Calculated properties

- chalcopyrite AgTlSe2, -0.75% biaxial strain in the (100) plane: optB88-vdW calculated Eg 0.00 eV [experimental value: unstrained AgTlSe2 (phase not stated): band gap = 0.7 eV]